Simulation summary

Ge1 Li2 Mg1 S4 (P-42m), gap: own, wavelength: 589, thickness: 500; r2SCAN with independent particles and r2SCAN's gap, at 589 nm; refractive index at 589 nm (for photon energies below the direct gap) 1.95; optical birefringence at λ = 589 nm (provided ħω is below the direct bandgap) 0.054
KSrBiO3 (P-3); DFT-r2SCAN; average volume per atom 19.3 Å³ per atom
Ag1 Ba1 Cu5 P2 (P4/mmm); r2SCAN+rVV10; density 6.98 g/cm3; formation energy ΔEcp relative to the most competing phases 19 meV/atom; atomization energy per atom 4.05 eV per atom; electronic density of states at the Fermi level N(EF) 0.20 per eV per atom
T′-phase Eu2CuO4; PBEsol, harmonic; PBEsol highest phonon frequency ω_max 556 cm⁻¹; PBEsol frequency of the most unstable phonon mode (negative, or 0 if no mode is unstable) 0 cm⁻¹; PBEsol frequency of the lowest zone-center optical mode (imaginary given as negative) 119 cm⁻¹
Ba1 Ca2 Sn2 Sr1 (P4mm); r2SCAN+rVV10; conduction-band effective mass 0.35 mₑ
half-Heusler ScPtSb; a calculation of effective masses (r2SCAN on HSE06+D3's structure, without spin-orbit coupling); effective hole mass mh* along the direction of smallest mass 0.37 mₑ; effective hole mass mh* along the direction of largest mass 0.37 mₑ; VB1–VB2 splitting at the VBM 0.00 eV; smallest vertical gap to the next band up among states near the conduction band edge 0.78 eV; minimum splitting between the top two valence bands near the VBM 0.00 eV
Th3RuBe2Al3 (P-62m); the learned potential PET-MAD, at its own relaxed structure and not DFT's; mean atomic volume of the MLFF-optimized structure 19.55 Å³ per atom; formation energy ΔEf with structures relaxed and evaluated by a machine-learned interatomic potential -0.428 eV per atom; MLIP energy above competing phases (MLIP-relaxed structures) 34 meV/atom
BaLaO(BO3) (P-6m2); DFT-r2SCAN; shear modulus 37 GPa; modulus of elasticity in tension 98 GPa
Ba1 Cd2 Li3 P3 (P63/mmc); DFT-HSE06; computed E_gap 1.37 eV
Al1 Re1 Si1 (C2); r2SCAN+rVV10; effective hole mass mh* along the direction of largest mass 13 mₑ; VB1–VB2 splitting at the VBM 0.89 eV; smallest vertical gap to the next band up among states near the conduction band edge 0.49 eV; minimum splitting between the top two valence bands near the VBM 0.80 eV; mean effective mass m* of the heavier charge carrier 0.52 mₑ; electron vs. hole anisotropy contrast 29.5
BaPtSb (P-6m2), element: Sb; r2SCAN+rVV10, harmonic; lowest Γ-point optical phonon frequency (r2SCAN, negative if imaginary) 56 cm⁻¹; r2SCAN wavenumber of the highest optical mode at Γ excluding the non-analytical term 180 cm⁻¹; lowest phonon frequency at cell-doubling wave vectors from r2SCAN (negative values denote imaginary modes) 38 cm⁻¹; wavenumber of the largest imaginary mode at the r²SCAN level (written as negative, 0 if absent) 0 cm⁻¹; ω_max (r2SCAN) 185 cm⁻¹; mean phonon wavenumber at the r²SCAN level 94 cm⁻¹
F6 K2 Pb1 (P31c); DFT-HSE06; computed E_gap 5.55 eV